Calculated properties

At the GW (G₀W₀@PBEsol) level, Ga$_{3}$PAs$_{2}$ (P3m1, No. 156) ((0001) biaxial strain, ε$_{∥}$ = +1.5%, ε$_{⊥}$ = 0) shows a theoretical minimum direct energy gap of 0.923 eV. At the HSE level, SrAl2HfO6 (P4/mmm) (at 2 GPa) shows a theoretical minimum direct energy gap of 4.353 eV.